Simulation summary

crystal & space group & system & theory & remark & result \\
\hline
NbRh2Hg & Fmmm & - & LDA & - & computed Eg 0.00 eV \\
Ti₂ZnN MAX phase & - & -1.2% axial strain in the [11̄00] direction & HSE06 & - & computed Eg 0.00 eV \\
AlIn3N2PAs & Pm & - & MACE-MPA-0 (machine-learned potential) & - & volume 19.2 Å^3/atom \\
TiSi3C4 & P-4m2 & - & mBEEF & doubtful & CBM effective mass 0.38 m_0 \\
Hf3ZrCN3 & P4/mmm & - & r2SCAN+D3(BJ)-ATM+SOC & - & formation energy per atom -1.76 eV/atom \\
Cl1 H2 Lu1 S2 & P2₁/m & - & HSE06 & - & formation energy per atom -1.23 eV/atom \\
cubic perovskite BaFeO₃ & - & under biaxial strain of +2.4% in the (111) plane, other dimensions fixed & LDA & - & density of states within about 0.2 eV of the Fermi energy 0.250 states/eV per atom; spin polarization P close to the Fermi level -27.04 %; maximum site-projected spin moment 2.720 μ_B; strain energy Es 16.86 meV per atom; avg. in-plane stress (+ = tension) 9.758 GPa \\
TlAlPAs & P3m1 & on the lattice of InAlPAs & M06-2X & - & computed Eg 2.84 eV \\